Computed values

- Ti4CO5 in C2/m: DFT (PBEsol) (remark: without LO-TO splitting) highest zone-center phonon frequency 720 cm-1
- Sn2AuRh in P-3m1: DFT (PBEsol) (remark: without LO-TO splitting) highest zone-center phonon frequency 211 cm-1
- SrNiSi2 in R3m: PET-OMat-S (machine-learned potential) (remark: without LO-TO splitting) highest zone-center phonon frequency 336 cm-1
- InZnCa in P-62m: MACE-MPA-0 (machine-learned potential) (remark: without LO-TO splitting) highest zone-center phonon frequency 183 cm-1